| compound | symmetry | theory | wavenumber of the lowest-lying optical phonon at the Brillouin zone centre (negative if imaginary) [cm-1] |
|---|---|---|---|
| Nb₆PbO₁₆ | Amm2 | MACE-MPA-0 (machine-learned potential) | -243.7 |